Simulation summary

ZrHfN2(10-10) surface [R-3m, #166] (4.6 Å thick) was studied in r2SCAN, where its WF equals 3.83 eV.